Computed values

formula; case; functional; remark; shortest N-Ir distance (adsorbate N, surface Ir) [angstrom]
atomic N adsorbed on Ir(211) precovered with 3.7 CHC per nm²; 1.09 nm² cell; rev-vdW-DF2; the search may have missed a lower arrangement of the layer; 1.92